gaseous WO2Br, name: bromodioxotungsten; ωB97M-V//ωB97X-D3(BJ); contribution of tungsten 5d atomic orbitals to the molecular orbital that loses an electron on vertical ionization 57 %; contribution of tungsten 6s atomic orbitals to the molecular orbital that loses an electron on vertical ionization 26 %; contribution of oxygen 2p atomic orbitals to the molecular orbital that loses an electron on vertical ionization 11 %; √⟨r²⟩ of the orbital emptied upon vertical ionization 1.4 angstrom
gaseous WMe4, name: tetramethyltungsten; ωB97M-V//ωB97X-D3(BJ); contribution of tungsten 5d atomic orbitals to the molecular orbital that loses an electron on vertical ionization 86 %; contribution of hydrogen 1s atomic orbitals to the molecular orbital that loses an electron on vertical ionization 11 %; √⟨r²⟩ of the orbital emptied upon vertical ionization 1.5 angstrom